Computed values

Formula  Space group  Theory  Result
trigonal Ni$_2$In$_3$  P$\bar{3}$m1, no. 164  r²SCAN with the coupling to phonons  linear specific heat coefficient γ$_{el}$ (r2SCAN, incl. any SOC correction) 4.30 mJ/(mol K²)
tetragonal KInSe$_2$  I$\bar{4}$2d, no. 122  DFT-r2SCAN  computed Kane energy E$_P$ of the lowest direct interband transition 1.95 eV